DFT results

Q: What does RPBE give for Cu2 Ge2 Th1(103) [No. 139]?
A: The E_ads(H) from RPBE is 0.15 eV, the RPBE adsorption energy of CH3 is 1.02 eV and the RPBE adsorption energy of H relative to that of CH3 is -0.87 eV.

Q: What does RPBE give for B2 Ba1 Ir3(10-11) [No. 191]?
A: The E_ads(H) from RPBE is -0.65 eV.

Q: What does RPBE give for C4 Hf2 Mo3(31-2) [No. 12]?
A: The E_ads(H) from RPBE is -0.57 eV, the E_ads(N) from RPBE is -0.78 eV and the DFT-RPBE ΔΔE_ads(H − N) is 0.21 eV.

Task: estimate the RPBE result for Sb2 Th1 U1(001) [No. 123].
Answer: E_ads(H) from RPBE 0.23 eV